Computed values

When the (0001) facet of ordered GeTe₀.₅S₀.₅ (space group P6₃mc, No. 186) is calculated with r²SCAN (remark: may be polar), the surface energy is 0.1 J/m2. We ran r2SCAN+rVV10 on the (102) surface of Ba2AlSbTe2 (space group Pnma) (remark: may be polar) and found that its surface energy is 0.6 J/m2.